Calculated properties

| formula | system | functional | remark | lower limit of log10 of the uptake rate on Rh(111) over that on SiOCH (150 °C) | upper limit of log10 of the uptake rate on Rh(111) over that on SiOCH (150 °C) |
|---|---|---|---|---|---|
| bare Rh(111) versus methylated amorphous SiO2 (a model of SiOCH), with 2.8 Si-CH3 and 1.4 OH per nm² | initial uptake of bis(ethylcyclopentadienyl)ruthenium with no inhibitor, precursor at 10 Pa | transition-state theory on rev-vdW-DF2//r2SCAN+rVV10 (no better than guessing on published processes) | this method missed its lab check on sticking probabilities; first steps on ideal surfaces, not a film's selectivity; one patch of a glass that a learned potential made; the limits are for a further step that takes 1 s or no time; the slab may have a lower form; this approach missed its lab check on selectivity; uptake on Rh(111) may be too high; uptake on SiOCH may be too high | 19.1 | 22.0 |